Computed values

[DFT-r2SCAN] hexagonal Sc2GaC (P63/mmc): lightness (L*) = 76, CIELAB a* = 0.00, CIE b* = 10, chroma C* = 10
[DFT-HSE06] SrCdP4O12 (P21/c): computed direct band gap = 6.63 eV, bandgap calculated with spin–orbit coupling (SOC) = 6.61 eV
[DFT-r2SCAN] monoclinic BiRuTe (P21/c): average atomic basin volume of bismuth from Bader analysis = 25.9 Å^3, average atomic basin volume of ruthenium from Bader analysis = 18.5 Å^3, average atomic basin volume of tellurium from Bader analysis = 26.4 Å^3
[DFT-r2SCAN] Li2MgH4 (Pbam): average atomic basin volume of lithium from Bader analysis = 3.6 Å^3, average atomic basin volume of magnesium from Bader analysis = 5.7 Å^3, average atomic basin volume of hydrogen from Bader analysis = 13.2 Å^3
[DFT-r2SCAN] monoclinic HgAu2Te2 (C2/m): r2SCAN gap without SOC = 0.13 eV
[DFT-HSE06] monoclinic Mg2SnI6 (C2/m): computed direct band gap = 3.18 eV, bandgap calculated with spin–orbit coupling (SOC) = 2.85 eV, computed smallest direct gap including spin–orbit coupling (SOC) = 2.94 eV
[DFT-r2SCAN] cubic Mg2AuZn (Fm-3m): bandgap calculated with spin–orbit coupling (SOC) = 0.00 eV
[DFT-r2SCAN] tetragonal Ti2Pd2In (P4/mbm): Fermi-level DOS projected onto Ti 3d orbitals (per eV per Ti atom) = 1.26, Fermi-level DOS projected onto Pd 4d orbitals (per eV per Pd atom) = 0.22, Fermi-level DOS projected onto In 5s orbitals (per eV per In atom) = 0.025, Fermi-level DOS projected onto In 5p orbitals (per eV per In atom) = 0.33
[DFT-r2SCAN] tetragonal V5Mo2Al (I4/mmm): plasma frequency ω_p = 4.62 eV, rms electron group velocity at E_F = 4.14 ×10⁵ m/s, electrical resistivity times electron MFP = 10.5 ×10⁻¹⁶ Ω m², minimum unscreened plasma frequency = 4.54 eV, Drude plasma energy (maximum over directions) = 4.79 eV, resistivity–mean free path product along the best axis = 10.5 ×10⁻¹⁶ Ω m²
[r²SCAN+rVV10] triclinic Sb2XeF16 (P-1): closest Xe–F contact distance = 1.82 angstrom, closest Sb–F contact distance = 1.86 angstrom
[DFT-HSE06] K3Tm3US8 (R-3m) (remark: 4f levels left out): computed direct band gap = 2.79 eV
[DFT-r2SCAN] Ba2Sr4Pd (P2/m): V_zz at the Ba nucleus = 4.87 ×10²¹ V/m², EFG asymmetry parameter η at the Ba site = 0.80, Ba quadrupolar coupling constant C_Q (absolute value) = 27.8 MHz, highest pure quadrupole resonance frequency of barium = 15.3 MHz, V_zz at the Pd nucleus = 2.24 ×10²¹ V/m², EFG asymmetry parameter η at the Pd site = 0.96
[DFT-r2SCAN] tetragonal Ca3Ag2In (P4/mmm): closest Ca–Ag contact distance = 3.19 angstrom, closest Ca–In contact distance = 3.33 angstrom
[DFT-r2SCAN] Cu3Au5 (P4/mmm): ħω_p (intraband, unscreened) = 8.17 eV, minimum unscreened plasma energy over polarizations = 7.74 eV, plasmonic FOM (−Re ε/Im ε) at 633 nm = 1.3, solar absorptance of an opaque sample = 22 %, fraction of daylight transmitted by a 10-nm-thick film = 43 %, width of the energy range where the principal components of Re ε differ in sign = 0.00 eV
[DFT-r2SCAN] tetragonal YNiRuGe2 (I-4m2): modulus of rigidity (G) = 71.8 GPa, tensile modulus = 184 GPa, Poisson's ratio ν = 0.28, theoretical density = 7.84 g cm⁻³, bulk modulus B = 140 GPa, universal anisotropy index A^U = 0.22
[DFT-r2SCAN] tetragonal MgAgAu2 (I-4m2): lightness (L*) = 92, CIELAB a* = -6, CIE b* = 29, chroma C* = 30
[r²SCAN+rVV10] orthorhombic BaLaAuS3 (Pnma): average atomic basin volume of barium from Bader analysis = 25.2 Å^3, average atomic basin volume of lanthanum from Bader analysis = 20.9 Å^3, average atomic basin volume of gold from Bader analysis = 22.9 Å^3, average atomic basin volume of sulfur from Bader analysis = 26.9 Å^3
[DFT-r2SCAN] Cu7Zn4Ge (P-1): 4p orbital population per Ge atom (occupied states) = 3.6, centre of gravity of the occupied Ge 4p states with respect to the Fermi energy = -4.46 eV
[r²SCAN+rVV10] rhombohedral Y8SnBi3Te4 (R-3m): imaginary part of the interband dielectric function at 0.5 eV = 0.98, imaginary part of the interband dielectric function at 0.75 eV = 0.50, imaginary part of the interband dielectric function at 1 eV = 1.5, imaginary part of the interband dielectric function at 1.25 eV = 3.5, imaginary part of the interband dielectric function at 1.5 eV = 5.1, imaginary part of the interband dielectric function at 2 eV = 8.2
[DFT-r2SCAN] tetragonal SrMg3Ir (P4/nmm): ⟨q_Bader⟩(Sr) = 1.30 e, ⟨q_Bader⟩(Mg) = 1.25 e, ⟨q_Bader⟩(Ir) = -5.05 e
[DFT-r2SCAN] orthorhombic Nb6ZnSn (Cmmm): width of the energy range where the principal components of Re ε differ in sign = 0.00 eV, mean imaginary part of the interband dielectric function from 800 to 2500 nm = 47
[DFT-r2SCAN] tetragonal ScAu2Sb (P4/mmm): V_zz at the Sc nucleus = 0.31 ×10²¹ V/m², EFG asymmetry parameter η at the Sc site = 0.00, Sc quadrupolar coupling constant C_Q (absolute value) = 1.63 MHz, highest pure quadrupole resonance frequency of scandium = 0.350 MHz, V_zz at the Sb nucleus = 45.0 ×10²¹ V/m², EFG asymmetry parameter η at the Sb site = 0.00
[DFT-r2SCAN] YGa2Sn2 (Cmcm): plasma frequency ω_p = 5.37 eV, rms electron group velocity at E_F = 7.80 ×10⁵ m/s, electrical resistivity times electron MFP = 14.3 ×10⁻¹⁶ Ω m², minimum unscreened plasma frequency = 4.18 eV, Drude plasma energy (maximum over directions) = 5.97 eV, resistivity–mean free path product along the best axis = 12.2 ×10⁻¹⁶ Ω m²
[DFT-r2SCAN] monoclinic Y2Te4O11 (C2/c): bulk modulus B = 55.6 GPa